DFT results

A vacant O site in bismuth tantalum oxide (Bi7Ta3O18) (P1) (position 1a, x/a = 0.32, y/b = 0.47, z/c = 0.93) was studied in r2SCAN with HSE06 band edges (remark: further charges may be stable), where its ZPL for capture of a valence-band hole (initial charge state 0) equals 2.45 eV, its reorganisation energy λ for hole capture by a centre of charge 0 equals 0.67 eV, its average phonon energy ⟨ħω⟩ for hole trapping at a defect of charge 0 equals 46 meV, its lower limit of the Huang-Rhys parameter for hole capture at q = 0 equals 14.6, its crossing-point barrier for nonradiative multiphonon hole capture by the center in charge state 0 equals 1.18 eV and its emission maximum assuming radiative hole capture by a center of charge 0 equals 1.78 eV.
Within r2SCAN+rVV10 with HSE06 band edges, a Cl-for-S substitution in tin disulfide (SnS2) (R-3m) (Wyckoff position 6c at (0, 0, 0.36), growth conditions giving the defect its lowest formation energy) (remark: further charges may be stable) is found to have a ΔEf(q = +1) with the Fermi energy at the VBM of -1.14 eV.
Within r2SCAN+rVV10 with HSE06 band edges, a vacant H site in NaBr·2H2O (P21/c) (Wyckoff 4e, fractional coordinates (0.37, 0.51, 0.24), defect formation energy minimized over allowed chemical potentials) is found to have an energy of defect formation with the Fermi level at the gap centre of 1.14 eV.
Within r2SCAN+rVV10 with HSE06 band edges, a Fe-for-Pd substitution in palladium selenite (PdSeO3) (C2/m) is found to have a (0/+1) defect level above the top of the valence band of 0.68 eV and a (0/+1) defect level below the bottom of the conduction band of 1.52 eV.
A vacant Cl site in AgBiCl2S (Cmcm) was studied in DFT-HSE06 (remark: further charges may be stable), where its (-1/+1) defect level above the top of the valence band equals 1.77 eV and its (-1/+1) defect level below the bottom of the conduction band equals 0.19 eV.
A vacant Ga site in Ga5P3Se3 (Pmm2) (1a (0, 0, 0), allowed μi giving the lowest defect ΔHf) was studied in r2SCAN with HSE06 band edges (remark: further charges may be stable), where its ΔEf(q = +1) with the Fermi energy at the VBM equals 2.78 eV, its ΔEf(q = 0) with the Fermi energy at the VBM equals 3.26 eV, its ΔEf(q = -1) with the Fermi energy at the VBM equals 3.97 eV and its ΔEf(q = -3) with the Fermi energy at the VBM equals 4.23 eV.
A N-for-C substitution in C9H21P (P-1) (chemical potentials from equilibrium with the compound's decomposition products, position 2i, (x, y, z) = (0.22, 0.33, 0.44)) was studied in r2SCAN+rVV10 with HSE06 band edges, where its ΔEf(q = +1) with the Fermi energy at the VBM equals -0.19 eV, its ΔEf(q = 0) with the Fermi energy at the VBM equals 2.06 eV and its ΔEf(q = -1) with the Fermi energy at the VBM equals 5.05 eV.
Within r2SCAN with HSE06 band edges, V on Zn's site in kesterite Ag2ZnGeS4 (I-4) is found to have an emission bandwidth at 300 K for hole capture by a center of charge 0 of 0.31 eV.